[ωB97M-V//r²SCAN+rVV10] SiI₄/anatase TiO₂(101) adsorption system with a bare substrate, associative (non-dissociative) adsorption at 0.86 nm⁻² (remark: not checked against measurements; at best metastable, as a reacted form is lower in r2SCAN+rVV10): adsorption energy (negative if bound) = -1.12 eV
[HSE06-D3//r²SCAN+rVV10] atomic Cl on the bare surface of amorphous HfO₂, coverage of 0.84 nm⁻² (remark: not checked against measurements; one small patch, and a learned potential made the glass): adsorption energy (negative if bound) = -1.71 eV, adsorption energy (against half a free Cl2 molecule) = -0.39 eV
[rev-vdW-DF2//r²SCAN+rVV10] SiH2 adsorbed on Si(100)-(2×1), with one H on each dimer atom, coverage 0.85 per nm², intact (remark: not checked against measurements; at best metastable, as a reacted form is lower in r2SCAN+rVV10): adsorption energy (negative if bound) = -1.12 eV
[RPBE-D3//r²SCAN+rVV10] ClF3 adsorbed on fluorinated monoclinic ZrO2(-111), with 18.0 F per nm², coverage 0.75 per nm², intact (remark: not checked against measurements; partly dissociated, with a bond stretched by over 18%; the surface is metastable, as it has a lower form; a bond of the surface opens): adsorption energy (negative if bound) = -0.36 eV
[rev-vdW-DF2] SiBr₃CH₃ on Si-terminated TaSi₂(10-12) (remark: this method missed its lab check): adsorption energy (negative if bound) = -0.52 eV, formation energy (against CH4(g), SiH4(g), HBr(g) and H2(g)) = -2.76 eV
[optB88-vdW//rev-vdW-DF2] Si₃H₈/MoSi₂(112) adsorption system (tetragonal phase, Si-terminated, 16.9 Si/nm² preadsorbed), cell cross-section 1.24 nm^2 (remark: the same calculation in rev-vdW-DF2 missed its lab check on clean surfaces; the surface itself rearranges; the layer rearranges into a lower form than its reference; the layer has a lower arrangement that the search missed): adsorption energy (negative if bound) = -0.74 eV, change in adsorption energy from the clean surface (positive if weaker) = -0.09 eV
[HSE06-D3//r²SCAN+rVV10] AsH₃ on AlN(0001), top Al atoms three-quarters NH₂-terminated and one-quarter NH₃-terminated, associative (non-dissociative) adsorption at 1.00 nm⁻² (remark: not checked against measurements; the slab has an unscreened polarization field): adsorption energy (negative if bound) = -0.29 eV
[rev-vdW-DF2//r²SCAN+rVV10] acetylacetone (enol) adsorbed on bare wurtzite ZnO(10-10), associative (non-dissociative) adsorption at 0.75 nm⁻² (remark: at best metastable, as a reacted form is lower in r2SCAN+rVV10): adsorption energy (negative if bound) = -1.28 eV